Computed values

According to r²SCAN, dangling bond on a silicon atom with two Si and one O nearest neighbors, in the vicinity of the interface of the Si(001)/SiO₂/Hf₀.₅Zr₀.₅O₂ stack (0.6 Å into the Si from interface 1, the upper (001) face of Si against SiO2, total charge 0, reaction: Si• + H2 → Si-H + H) (remark: one path at one site in one model; the released atom ends up bonded, not free; the same calculation in HSE06 missed its lab check) has an E_IS − E(DB⁰) − E(H₂, gas) of 0.09 eV, a transition-state energy, E_TS, with the bare neutral dangling bond and H₂ in the gas phase as the energy zero of 0.92 eV, a FS energy referenced to the separated reactants, neutral dangling bond and gas-phase H₂ of 0.22 eV and a reaction energy from isolated reactants to isolated products of 1.12 eV.

According to r²SCAN+rVV10, an N-Ga2Al dangling bond near the polar Al₀.₂₅Ga₀.₇₅N/SiO₂ interfaces (0.8 Å into the Al0.25Ga0.75N from interface 2, the N face, (000-1), of Al0.25Ga0.75N against SiO2, total charge 0, reaction: N• + H2 → N-H + H) (remark: one path at one site in one model; the start is hardly a minimum; the reactants have a lower arrangement; not checked against measurements) has an E_IS − E(DB⁰) − E(H₂, gas) of 0.44 eV.

According to r²SCAN, a Si dangling bond (backed by three C) near the interface of SiO2 on 4H-SiC(1-100) (0.2 Å into the 4H-SiC from interface 1, total charge 0, reaction: Si• + H2 → Si-H + H) (remark: one path at one site in one model; the same calculation in HSE06 missed its lab check) has an E_IS − E(DB⁰) − E(H₂, gas) of -0.02 eV and a reaction energy from isolated reactants to isolated products of 0.78 eV.

At the LC-ωPBE level, an N dangling bond (backed by three Ga) near the interface of Si3N4 on GaN(1-100) (1.0 Å into the GaN from interface 2, total charge 0, reaction: N• + H2 → N-H + H) (remark: one path at one site in one model; the start was held apart, and is no minimum; not checked against measurements) shows an E_IS − E(DB⁰) − E(H₂, gas) of 1.09 eV.